Computed values

compound, symmetry, case, theory, computed band gap E_g [eV], expt.
Hf3Zr2S6Se4, P3m1, at 1 GPa, HSE06+D3(BJ), 0.7, -
SnSi7, I-42m, same cell size and shape as GeSi7, M11, 4.7, -
barium selenide, P63/mmc, -, mBJ, 2.7, "BaSe (cubic): band gap = 3.6 eV (70 K, direct)"
2H-cuprous aluminate, P63/mmc, "under uniaxial strain of -4.5% in the [1-100] direction, other dimensions fixed", GGA-PBEsol, 2.0, -
Mg3Hf4Zr2, P-1, -, HISS, 0.0, -
Ag2Ga2S3Te, C2, -1.5% biaxial strain parallel to (001), HSE, 2.0, -
Ag2CdSiSe4, I-42m, +0.5% axial strain in the [001] direction, rMS-RPBEl, 0.6, -
In3AlP2As2, Cm, -, DSH, 1.4, -
Ca2LaTaO6, R-3, -0.8% biaxial strain parallel to (0001), HSE, 5.2, -
SnSi3, Cmcm, -3% biaxial strain parallel to (001), r²SCAN, 0.0, -
Y2ZrInO, P4/mmm, -, HSEsol+SOC, 0.0, -
Mg2Pb3S5, R-3m, "+2% uniaxial strain along [1-100], other dimensions held", GGA-PBEsol, 0.3, -
K2AgSbO4, I-4, -2% biaxial strain parallel to (001), r²SCAN, 1.2, -
Sn2Pt2S3Se5, Pm, -, HISS+SOC, 1.1, -
Al6P5As, C222, "under uniaxial strain of +2.4% in the [010] direction, other dimensions fixed", GGA-PBEsol, 1.3, -
Sn2PtSe6, P-31m, -, DD-RSH-CAM, 1.5, -